Calculated properties

| Formula | Symmetry | experiment | Theory | Atomisation energy per atom calculated with diffusion QMC [eV per atom] |
|---|---|---|---|---|
| Mg3SeO6 | R-3, #148 | - | diffusion Monte Carlo on cohesion (with LDA's fixed nodes) | 4.51 |
| CdK4AsP | R3m, #160 | - | diffusion Monte Carlo on cohesion (with LDA's fixed nodes) | 1.84 |
| BeMgTe2 | I-42d, #122 | - | diffusion Monte Carlo on cohesion (with LDA's fixed nodes) | 3.23 |
| Sr3(BO3)2 (strontium orthoborate) | R-3c, #167 | - | diffusion Monte Carlo on cohesion (with LDA's fixed nodes) | 6.18 |
| Cs2SiF6 | Fm-3m | - | diffusion Monte Carlo on cohesion (with LDA's fixed nodes) | 4.71 |
| Be6SiC4 | P-4m2, #115 | - | diffusion Monte Carlo on cohesion (with LDA's fixed nodes) | 5.28 |
| Cs9(CN)2I7 | P2/m | - | diffusion Monte Carlo on cohesion (with LDA's fixed nodes) | 3.43 |
| beta-B2O3 | Cmc21 | B2O3 (phase not stated): cohesive energy = 6.467 eV per atom (heats of formation) | diffusion Monte Carlo on cohesion (with LDA's fixed nodes) | 6.71 |